According to DFT-PBEsol, atomic phosphorus adsorbed on the (111) surface of Cu (copper) (space group Fm3̄m, cubic) (stepped (557) face without reconstruction, close-packed A ledges with square microfacets, 12.4 Å terrace width, one P adatom per 7.6 Å of ledge, occupying an fcc hollow midway between ledges and binding 3 terrace Cu atoms) has a z − z(unrelaxed terrace) of 1.57 Å and a minimum P-Cu distance of 2.20 Å.